Calculated properties

We ran LDA on trigonal NiRe₂O₈ in P-3, trigonal (parallel magnetic moments) and found that its largest atomic spin magnetic moment is 1.540 μB.

When hexagonal NaLuTe₂ in P6₃/mmc, hexagonal is calculated with MACE-MPA-0 (machine-learned potential), the G_Hill is 14.04 GPa, the Young's modulus (Voigt–Reuss–Hill average) is 35.85 GPa, the elastic constant C11 is 59.92 GPa, the elastic constant C12 is 15.85 GPa, the elastic constant C13 is 10.36 GPa and the elastic constant C33 is 49.48 GPa.

When Ba2CaCu2Tl2O8 in I4/mmm (+2.4% uniaxial strain along [100]) is calculated with WC, the density of states within about 0.4 eV of the Fermi energy is 0.165 states/eV per atom.

When cubic Mg₆GeO₈ in Fm-3m, cubic (-1.6% isotropic strain within the (001) plane) is calculated with r2SCAN+rVV10, the reciprocal of the direction-averaged inverse hole effective mass is 1.310 m_e.

When tetragonal Ru₂NiSnSi₂ in P4/mmm, tetragonal (cell parameters taken from Ru₂NiGeSi₂) is calculated with SevenNet-l3i5 (machine-learned potential) (remark: doubtful: a control may not isolate what it is meant to, or may not be quite as described), the bulk modulus K is 279 GPa.

When Bi2S3 (Pnma) is measured, the smallest direct gap is 1.7 eV (electrodeposited film). When Bi2S3 in P21/c is calculated with HSE06+D3(BJ), the calculated minimum vertical band gap is 1.168 eV.

We ran HSE06 on orthorhombic AsBi₃Se₂Te₄ in Imm2, orthorhombic (remark: doubtful: it includes the strain energy of another functional's geometry) and found that its formation energy per atom is 0.0 eV atom⁻¹.

When monoclinic Bi₂SbS₂ in C2/m, monoclinic ((001) in-plane biaxial strain of +4.5%, no out-of-plane cell relaxation) is calculated with r2SCAN, the ΔE vs. the undeformed cell is 20.44 meV/atom and the direction-averaged in-plane stress σip (positive for tension) is 2.236 GPa.

We ran PBEsol on orthorhombic FeCo₃Ag in Cmcm, orthorhombic (cell parameters taken from FePd₃Ag) and found that its density of states within about 0.2 eV of the Fermi energy is 0.863 states/eV per atom, its near-EF spin polarization is -55.68 % and its largest atomic spin magnetic moment is 2.953 μB.

We ran MS-PBEl on orthorhombic Na₃BrI₂ in Imm2, orthorhombic and found that its average electron effective mass is 0.41 m_e.

When orthorhombic La₄Ge₂SSe in Imma, orthorhombic (Imma ordering, 46% unlike pairs) is calculated with MACE-MPA-0 (machine-learned potential), the ΔE relative to the P2/m configuration is -1.583 meV/atom.

We ran MVS on trigonal In₂H₂FBr₃ in P3m1, trigonal and found that its average electron effective mass is 0.90 m_e.